Computed values

Compound  Case  Method  Remark  Electron affinity χ [eV]
CaAl2Te4  (100)-oriented film, ≈12-Å-thick layer, indices in the ordered crystal's lattice basis  r²SCAN  -  3.82
HfPt4S2Se8  sheet  TASK  doubtful  4.32